| formula | space group | case | method | result |
|---|---|---|---|---|
| TaCdCu | P4/nmm | - | TM | density of states within about 0.2 eV of the Fermi energy 0.577 states/eV per atom |
| NiCu | Pm-3m | with the lattice vectors of IrCu | HSE | density of states within about 0.2 eV of the Fermi energy 0.648 states/eV per atom; degree of spin polarisation around E_F -62.65 %; max. atomic spin moment m_s 0.955 μ_B |
| BaPtAl2 | Cmcm | - | PBEsol+U+SOC | density of states within about 0.2 eV of the Fermi energy 0.585 states/eV per atom |
| Ta3WO6 | R3 | - | TM | density of states within about 0.2 eV of the Fermi energy 0.555 states/eV per atom |